At the HISS level, Pt at the Ti position in rutile (TiO2) (net magnetization 2 μB (q = +2), 1 μB (q = +1)) (remark: the spin is unsure; the carrier changes its orbital on the way; depends on the cell's size; the host also self-traps holes; from an extrapolated curve; such barriers missed their lab check, and real ones can be far lower) shows a classical capture barrier from the configuration-coordinate curves (hole capture at charge +1) of 0.01 eV.
At the HISS level, C on O's site next to interstitial H in alpha-Al2O3 (space group R-3c) (net spin 0 μB at charge +1 and 1 μB at charge 0) (remark: a lower electronic state was found; one vibration describes it poorly; from an extrapolated curve; such barriers missed their lab check, and real ones can be far lower) shows a classical capture barrier from the configuration-coordinate curves (electron capture at charge +1) of 0.10 eV.
At the DD-r2SCAN level, a defect pair of an O vacancy defect and Lu at the Hf position in baddeleyite-type HfO2 (O site in a shell of 3 Hf, mean radius 2.08 Å, charge states 0 and -1 with net moments of 1 μB and 0 μB respectively) (remark: such barriers missed their lab check, and real ones can be far lower) shows a classical capture barrier from the configuration-coordinate curves (electron capture at charge 0) of 0.10 eV and a Marcus capture barrier (electron capture at charge 0) of 0.08 eV.
According to r2SCAN, Cd at the Zr position in monoclinic ZrO2 (space group P2_1/c) (net magnetization 1 μB (q = -1), 0 μB (q = -2)) (remark: one charge is never the lowest (negative U); the host also self-traps holes; from an extrapolated curve; such barriers missed their lab check, and real ones can be far lower) has a classical capture barrier from the configuration-coordinate curves (hole capture at charge -2) of 0.02 eV and a Marcus capture barrier (hole capture at charge -2) of 0.04 eV.
According to DD-r2SCAN, a defect pair of a C vacancy defect and S at the C position in 4H-SiC (at two h-type C lattice sites, spin moment 1 μB in the +1 charge state and 0 μB in the 0 charge state) (remark: such barriers missed their lab check, and real ones can be far lower) has a classical capture barrier from the configuration-coordinate curves (electron capture at charge +1) of 0.80 eV, a Marcus capture barrier (electron capture at charge +1) of 0.55 eV, a classical capture barrier from the configuration-coordinate curves (hole capture at charge 0) of 2.00 eV and a Marcus capture barrier (hole capture at charge 0) of 0.68 eV.
According to HISS, Re at the Al position in AlN (net magnetization 1 μB (q = +1), 0 μB (q = 0)) (remark: the carrier changes its orbital on the way; such barriers missed their lab check, and real ones can be far lower) has a classical capture barrier from the configuration-coordinate curves (electron capture at charge +1) of 1.86 eV and a Marcus capture barrier (electron capture at charge +1) of 1.53 eV.